Simulation summary

Compound, Symmetry, Functional, Result, measured
MgAl2Te2S2, P-3m1, r²SCAN+rVV10, rigidity modulus 19 GPa; modulus of elasticity in tension 48 GPa, -
Cr22O72PRe, Pm, DFT-HSE06, calculated band gap 1.03 eV, -
sodium hexachlorozirconate(IV), P4_2/mnm, r²SCAN+rVV10, heat of formation -2.17 eV atom⁻¹, "Na2ZrCl6 (P-3m1): formation enthalpy = -1835 kJ/mol, or -2.113 eV/atom (298 K)"
AlNbO6Re, Cmmm, DFT-r2SCAN, compression modulus 252 GPa, -